Calculated properties

According to DFT-HSE06, cubic Ba2HgWO6 (Fm-3m) has a theoretical E_g^dir of 4.39 eV.